Computed values

1. La8PtGe5 (I-4): DFT (r2SCAN) nearest neighbours (La–Pt) 2.95 Å, nearest neighbours (La–Ge) 3.05 Å
2. KBS2O8 (P4/ncc): DFT (r2SCAN) nearest neighbours (S–O) 1.43 Å, nearest neighbours (B–O) 1.47 Å, nearest neighbours (K–O) 2.79 Å
3. LaGe5 (Immm): DFT (r2SCAN) nearest neighbours (Ge–Ge) 2.50 Å, nearest neighbours (La–Ge) 3.17 Å
4. Sr2Au2Ge3 (Cmcm): DFT (r2SCAN) nearest neighbours (Ge–Ge) 2.45 Å, nearest neighbours (Au–Ge) 2.63 Å, nearest neighbours (Sr–Ge) 3.18 Å
5. Sr4CrNb3O12 (Im-3m): r2SCAN+U nearest neighbours (Cr–O) 2.00 Å, nearest neighbours (Nb–O) 2.00 Å, nearest neighbours (Sr–O) 2.83 Å
6. MnCo2 (Fd-3m): DFT (r2SCAN) nearest neighbours (Co–Co) 2.35 Å, nearest neighbours (Mn–Co) 2.76 Å
7. Ba2Au3Ge5 (Ibam): DFT (r2SCAN) nearest neighbours (Au–Ge) 2.64 Å, nearest neighbours (Ge–Ge) 2.65 Å, nearest neighbours (Ba–Ge) 3.47 Å
8. FrMgI3 (P6_3/mmc): r2SCAN+rVV10 nearest neighbours (Mg–I) 2.92 Å, nearest neighbours (Fr–I) 4.11 Å
9. BiCu2AlSe4 (I-42m): r2SCAN+rVV10 nearest neighbours (Al–Se) 2.40 Å, nearest neighbours (Cu–Se) 2.43 Å, nearest neighbours (Bi–Se) 2.83 Å
10. AgBiSe3 (Cmcm): r2SCAN+rVV10 nearest neighbours (Se–Se) 2.41 Å, nearest neighbours (Ag–Se) 2.62 Å, nearest neighbours (Bi–Se) 2.84 Å
11. Rb3TeF7 (P4/mbm): DFT (r2SCAN) nearest neighbours (Te–F) 2.07 Å, nearest neighbours (Rb–F) 2.75 Å
12. C10H10N4O2S2 (P-1): r2SCAN+rVV10 nearest neighbours (H–O) 0.99 Å, nearest neighbours (C–H) 1.08 Å, nearest neighbours (C–O) 1.21 Å, nearest neighbours (N–N) 1.28 Å, nearest neighbours (C–N) 1.33 Å, nearest neighbours (C–C) 1.38 Å